crystal	system	functional	remark	shortest Ta–F bond [angstrom]	longest Ta-F bond distance [angstrom]	Ta–O bond length to the surface [angstrom]	height along the surface normal, measured from the adsorbate-free slab's topmost heavy atom [angstrom]
Si(100)-(2×1) with one OH and one H coadsorbed on each dimer in a non-alternating arrangement along the row	Ta atom (bonded to 5 F, and to O of the surface) of intact adsorbed TaF5, coverage 0.85 per nm²	r2SCAN+rVV10	the surface is metastable, as it has a lower form	1.85	1.92	2.16	1.5